First-principles data

barium zinc pyrophosphate (space group P1̄), gallium substituting for zinc, 1 of 4 replaced by DFT-PBEsol → substitution energy 1.4 eV
AgAl3As2Te2 (space group P-4m2), Zn substituting for Ag, 1 in 4 by DFT-r2SCAN → substitution energy 0.7 eV
Ta₃Ti₂VC₆ (space group P1̄), tungsten substituting for tantalum (site 2 of 2), 1 of 6 replaced by AM05 (remark: doubtful: it includes the strain energy of another functional's geometry) → substitution energy 1.4 eV
Pb₅Se₄Te (space group I4/mmm) by DFT-PBEsol (remark: doubtful: the gap is so narrow that the bands may be crossed or inverted) → calculated smallest direct gap 0.137 eV